Crystal & Space group & Functional & Remark & Result \\
\hline
C9H9ClCuN5 & P-1 & r2SCAN+rVV10 & - & energy above the ground-state hull 281 meV atom⁻¹; atomization energy per atom 4.79 eV per atom; theoretical density 1.88 g/cm^3 \\
LiSr$_3$NbO$_6$ & R$\bar{3}$c, no. 167 & r2SCAN & - & G-modulus 52.2 GPa; modulus of elasticity 134 GPa; lateral contraction ratio ν 0.28; theoretical density 4.92 g/cm^3; bulk modulus B 101 GPa; elastic anisotropy index Aᵁ 0.27 \\
RhPdPtSn & Pmmm, no. 47 & r2SCAN & metallic, and in good metals electrons carry most of the heat & Pugh's ratio B/G 2.87; longitudinal wave velocity 4.65 km s⁻¹; v$_t$ 2.27 km s⁻¹; average sound velocity 2.55 km s⁻¹; Debye characteristic temperature 302 K; amorphous limit of the lattice thermal conductivity 0.81 W/m-K \\
Th$_2$RuSe & R$\bar{3}$m, no. 166 & r2SCAN+rVV10 & - & Th 6d electron count per atom (filled states) 2.5; E$_F$-referenced center of mass of the occupied Th 6d partial DOS -2.64 eV; Th 5f electron count per atom (filled states) 0.6; E$_F$-referenced center of mass of the occupied Th 5f partial DOS -2.06 eV; Ru 4d electron count per atom (filled states) 7.4; E$_F$-referenced center of mass of the occupied Ru 4d partial DOS -2.37 eV \\
CsTaB$_2$O$_6$ & Pmn2$_1$, no. 31 & r2SCAN & - & electron band mass 0.80 mₑ \\
CeNi5Sn & P63/mmc & r2SCAN & - & average partial charge on cerium by Bader partitioning 1.41 e; average partial charge on nickel by Bader partitioning -0.32 e; average partial charge on tin by Bader partitioning 0.20 e \\
Rb4Pa3NpS12 & Im-3m & r2SCAN+rVV10 & - & formation energy per atom -1.7 eV per atom \\
MgHF$_3$ & P2$_1$/m, no. 11 & r2SCAN+SOC & - & hole-band spin splitting 0.00 meV; valence-band spin-splitting strength α$_v$ 0.00 eV Å; SOC-induced conduction-band spin splitting 0.00 meV; conduction-band spin-splitting constant α 0.00 eV Å \\